HISS run on near-interfacial oxygen vacancy in the SiO₂/Ge(001) system, 4.0 Å into the amorphous SiO2 from interface 2, at a site bonded to 2 Si (remark: one site in one model; shallow levels aren't counted) finished: stable charge q for E_V ≤ E_F ≤ E_C of Ge = 0.00 e
HISS run on O dangling bond (backed by one Ge) with added H near the interface of GeO2 on Ge(110), 1.6 Å into the amorphous GeO2 from interface 1 (remark: one site in one model; shallow levels aren't counted; a lower structure may be missing) finished: stable charge q for E_V ≤ E_F ≤ E_C of Ge = 0.00 e
r2SCAN meta-GGA run on interstitial H near the interface of HfO2 on Ge(001), 2.3 Å into the Ge from interface 2, the lower (001) face of Ge against HfO2, bonded to 2 Ge at charge +1, bonded to 1 Ge at charge -1 (remark: one site in one model; shallow levels aren't counted; its depth differs with its charge) finished: stable charge q for E_V ≤ E_F ≤ E_C of Ge = -1 e